According to ωB97X-D3(BJ), gaseous CrO2(OH)(OiPr)⁻ (doublet, anion of: hydroxo(isopropoxo)dioxochromium) has a Hirshfeld spin population of the OH ligand of 0.03 and a Hirshfeld spin population summed over the atoms of the isopropoxido ligand of 0.04.